tetragonal C1 K1 P1 Ti2 (P4mm, tetragonal), -2.25% biaxial strain in the (110) plane, other dimensions held by DFT-PBEsol => mean nearest-neighbour distance 2.280 Å, minimum first-shell coordination distance d_min of C 2.062 Å, maximum first-shell C–neighbour separation r_max 2.062 Å
trigonal Al4 Cu3 Ni5 (P3m1, trigonal), on the lattice of Ni5Cu3In4 by DFT-PBEsol => mean nearest-neighbour distance 2.561 Å, avg. NN distance at the Al site (14 neighbors) 2.795 Å
monoclinic Mo2 N3 W1 (C2/m, monoclinic), +2.25% shear strain between [001] and [010] by DFT-PBE => mean nearest-neighbour distance 2.164 Å, minimum first-shell coordination distance d_min of W 2.156 Å, maximum first-shell W–neighbour separation r_max 2.199 Å
orthorhombic Hf1 Nb2 O9 Pb3 (Cmmm, orthorhombic), -3% biaxial strain in the (001) plane, other dimensions held by DFT-PBEsol => mean nearest-neighbour distance 2.133 Å, minimum first-shell coordination distance d_min of Pb 2.740 Å, maximum first-shell Pb–neighbour separation r_max 2.846 Å